hexagonal perovskite Ba₅Ta₄O₁₅, P-for-O substitution (site 1 of 3), 1/15 substitution / HSE06 (remark: doubtful: it includes the strain energy of another functional's geometry) / substitution energy 7.21 eV
WPt₅Cu₄ (P4/mmm) / BEEF-vdW (remark: doubtful: it includes the strain energy of another functional's geometry) / ΔHf -0.15 eV atom⁻¹
YNiIn₂ (Cmcm), Co-for-Ni substitution, 1/8 substitution / r2SCAN / DOS within ~0.4 eV of EF 0.480 states/eV per atom
TaW₃S₂Se₆ (P6̄m2), neutral S-on-Se antisite (site 2 of 3), 48-atom supercell / LDA / DOS within ~0.4 eV of EF 0.190 states/eV per atom
pyrite-type GeN₂ (110), thickness t = 9.9 Å / MS-B86bl (remark: doubtful) / workfunction 4.82 eV
V₂Se₃ (100) (P1̄), thickness t = 12.3 Å / PET-OMat-S (machine-learned potential) (remark: not the ground state) / γ_surf 0.69 J m-2
MgFe₂ (P6₃/mmc), neutral Fe-on-Mg antisite, 36-atom supercell, Mg-rich conditions / PET-OMat-S (machine-learned potential) / formation energy 0.28 eV
mcbirneyite (copper(II) orthovanadate) / PBEsol+DMFT / largest long-lived d-shell local moment in the paramagnetic state 0.838 μB / largest instantaneous d-electron local moment 0.942 μB
A15 trivanadium silicide (Pm3̄n), Pb-for-Si substitution, 12.5% Pb doping / r2SCAN / DOS within ~0.4 eV of EF 1.076 states/eV per atom
Cs₂HfBrI₅ (I4mm), Sr-for-Cs substitution, 1/8 substitution / PBEsol / substitution energy 0.60 eV
Y4In2O (I4/mmm), neutral Y-on-In antisite, 35-atom cell / LDA / DOS within ~0.4 eV of EF 0.723 states/eV per atom
Cs₂GaH₄Cl (P4/mmm) / DD-r2SCANH / calculated electronic band gap 2.88 eV
Cu₂In₂Sb (100) (C2/m), thickness t = 8.6 Å / PBEsol / DOS within ~0.2 eV of EF 0.513 states/eV per atom
ZnTe (F-43m), (110) surface, 12.8 Å film / PET-OMat-S (machine-learned potential) / γ_surf 0.23 J m-2 [observed: surface energy 0.56 J/m² ((110) face, fracture energy, fracture experiments)]
Nb₂Mo₃ (R3̄m), neutral Nb vacancy defect, 35-atom supercell, Nb-rich conditions / HSE06 (remark: doubtful: it includes the strain energy of another functional's geometry) / formation energy 4.98 eV
NbNiB2 (Pnma), (001) surface, 8.1 Å film / r2SCAN+rVV10 / DOS within ~0.2 eV of EF 0.569 states/eV per atom
MgPbSSe (112̄0) (P6̄m2), thickness t = 4.0 Å / r2SCAN / calculated electronic band gap 2.44 eV
Sr₂Pd₃AuGa₄ (P4̄m2) / PBEsol / DOS within ~0.4 eV of EF 0.509 states/eV per atom
V₆WGe (Pm3̄), Mn-for-W substitution, 1/4 substitution / PBEsol / DOS within ~0.4 eV of EF 0.918 states/eV per atom
GaAl₅As₄Sb₂ (P3m1), neutral Sb-on-As antisite (site 3 of 4), 48-atom cell, μi = μi(pure element) / r2SCAN+rVV10 / formation energy 0.84 eV
WPt₃ (100) (Pmmn), thickness t = 9.1 Å / PBEsol / γ_surf 2.24 J m-2
Ti₄C₃Sb (P6₃/mmc) / r2SCAN / cell length a 3.148 Å / unit-cell edge length c 23.24 Å
beta-TiCu₄ (100), thickness t = 6.7 Å / r2SCAN+D3(BJ) / γ_surf 2.46 J m-2
RbKZnGe (Amm2), neutral Ge vacancy defect (site 1 of 2), 32-atom cell, μi = μi(pure element) / PET-OMat-S (machine-learned potential) / formation energy 1.58 eV
MgIn₆Sn₂ (101̄1) (P3̄m1), thickness t = 8.2 Å / mTASK (remark: doubtful) / DOS within ~0.2 eV of EF 0.339 states/eV per atom
TiNbMoAl2 (P-1) / PBEsol / DOS within ~0.4 eV of EF 0.729 states/eV per atom / enthalpy of mixing ΔH_mix from the C2/m end members Ti₂MoAl₂ and Nb₂MoAl₂ 1.772 meV/atom
Ti4FeZn (P4/mmm), (110) surface, 10.4 Å film / HSE06 / DOS within ~0.2 eV of EF 0.602 states/eV per atom
TaRhCoZn (I4̄m2), neutral Ta vacancy defect, 32-atom cell, μi = μi(pure element) / r2SCAN+rVV10 / formation energy 3.62 eV
Hf₃NbN₄ (112̄0) (R3̄m), thickness t = 7.9 Å / HSE06 (remark: doubtful: it includes the strain energy of another functional's geometry) / γ_surf 2.77 J m-2
As2SO2 (C2) / rev-vdW-DF2 / bulk elastic modulus 18 GPa
In₅Ga₃TeSe₇ (Pm), neutral Se-on-Ga antisite (site 3 of 3), 32-atom supercell / vdW-DF2 / calculated max. energy gap near EF 0.399 eV / calculated energy separation between the highest filled and lowest empty states 0.058 eV
MoPtNi₂ (I4̄m2) / SevenNet-0 (machine-learned potential) (remark: doubtful: it relaxed to a cell whose proportions differ from the given one's by over 8%) / mean atomic volume 13.1 Å³ per atom